At the r2SCAN+rVV10 level, Nb16.8Si13.7O69.5 glass (remark: a learned potential made the glass; the cells have voids) shows a Cahill-Pohl minimum thermal conductivity at 300 K of 0.83 W/(m K), a Cahill-Pohl minimum thermal conductivity at high temperature of 0.91 W/(m K), a longitudinal speed of sound of 4.67 km/s and a transverse speed of sound of 2.72 km/s.

According to r2SCAN+rVV10, SiN0.562 glass (density 2.818 g/cm³) (remark: a learned potential made the glass) has a Cahill-Pohl minimum thermal conductivity at 300 K of 1.4 W/(m K), a Cahill-Pohl minimum thermal conductivity at high temperature of 1.9 W/(m K), a longitudinal speed of sound of 9.05 km/s and a transverse speed of sound of 5.12 km/s.

According to r2SCAN+rVV10, Hf30.5Al1.7La1.7O66.1 glass (remark: a learned potential made the glass) has a Cahill-Pohl minimum thermal conductivity at 300 K of 0.93 W/(m K), a Cahill-Pohl minimum thermal conductivity at high temperature of 1.0 W/(m K), a longitudinal speed of sound of 4.90 km/s and a transverse speed of sound of 2.56 km/s.

At the r2SCAN+rVV10 level, amorphous As28Ge21Te29Se22 (remark: a learned potential made the glass; its conductivities tend to be high) shows a Cahill-Pohl minimum thermal conductivity at 300 K of 0.27 W/(m K), a Cahill-Pohl minimum thermal conductivity at high temperature of 0.28 W/(m K), a longitudinal speed of sound of 2.33 km/s and a transverse speed of sound of 1.27 km/s.

At the r2SCAN+rVV10 level, GeSiSe glass (atomic ratio Ge:Si:Se = 5:15:80) (remark: a learned potential made the glass; its conductivities tend to be high) shows a Cahill-Pohl minimum thermal conductivity at 300 K of 0.23 W/(m K), a Cahill-Pohl minimum thermal conductivity at high temperature of 0.24 W/(m K), a longitudinal speed of sound of 2.04 km/s and a transverse speed of sound of 1.09 km/s.

At the r2SCAN+rVV10 level, SiBC:H glass (41 at.% Si, 23 at.% B, 25 at.% C and 11 at.% H, density 2.275 g/cm³) (remark: a learned potential made the glass) shows a Cahill-Pohl minimum thermal conductivity at 300 K of 1.5 W/(m K), a Cahill-Pohl minimum thermal conductivity at high temperature of 2.0 W/(m K), a longitudinal speed of sound of 8.77 km/s and a transverse speed of sound of 5.37 km/s.

According to r2SCAN+rVV10, Y26.8Si11O62.2 glass (remark: a learned potential made the glass) has a Cahill-Pohl minimum thermal conductivity at 300 K of 1.0 W/(m K), a Cahill-Pohl minimum thermal conductivity at high temperature of 1.2 W/(m K), a longitudinal speed of sound of 5.75 km/s and a transverse speed of sound of 3.00 km/s.

At the r2SCAN+rVV10 level, amorphous In71Ga23Sn6 oxide (remark: a learned potential made the glass) shows a Cahill-Pohl minimum thermal conductivity at 300 K of 0.91 W/(m K), a Cahill-Pohl minimum thermal conductivity at high temperature of 1.0 W/(m K), a longitudinal speed of sound of 5.06 km/s and a transverse speed of sound of 2.52 km/s.

According to r2SCAN+rVV10, Al–Y–Sr–O–N glass (23 at.% Al, 13.6 at.% Y, 6 at.% Sr, 50.5 at.% O and 6.9 at.% N) (remark: a learned potential made the glass) has a Cahill-Pohl minimum thermal conductivity at 300 K of 1.1 W/(m K), a Cahill-Pohl minimum thermal conductivity at high temperature of 1.2 W/(m K), a longitudinal speed of sound of 6.13 km/s and a transverse speed of sound of 3.24 km/s.

According to r2SCAN+rVV10, SiB2.364C4.909N0.818 glass (density 2.165 g/cm³) (remark: a learned potential made the glass) has a Cahill-Pohl minimum thermal conductivity at 300 K of 1.6 W/(m K), a Cahill-Pohl minimum thermal conductivity at high temperature of 2.6 W/(m K), a longitudinal speed of sound of 10.5 km/s and a transverse speed of sound of 6.09 km/s.

At the r2SCAN+rVV10 level, In20.5Sn11Zn7.9O60.6 glass (remark: a learned potential made the glass) shows a Cahill-Pohl minimum thermal conductivity at 300 K of 0.92 W/(m K), a Cahill-Pohl minimum thermal conductivity at high temperature of 1.0 W/(m K), a longitudinal speed of sound of 5.06 km/s and a transverse speed of sound of 2.56 km/s.

According to r2SCAN+rVV10, GeSbSe glass (atomic ratio Ge:Sb:Se = 21:25:54) (remark: a learned potential made the glass; its conductivities tend to be high) has a Cahill-Pohl minimum thermal conductivity at 300 K of 0.29 W/(m K), a Cahill-Pohl minimum thermal conductivity at high temperature of 0.30 W/(m K), a longitudinal speed of sound of 2.42 km/s and a transverse speed of sound of 1.32 km/s.